hcp Ru(0001) / about 20 Å of melt-quenched TaN / hcp Ru(0001) junction, small samples, N = 3, lowest-energy one taken, film stack named from the bottom layer upward, close-packed directions parallel
functional: r²SCAN
remark: a learned potential made the glass
σ_Bader(Ru, bottom): -3.4 e/nm²
net Bader charge per unit area of the TaN: 5.5 e/nm²
net sheet charge density of the upper Ru (Bader partitioning): -2.1 e/nm²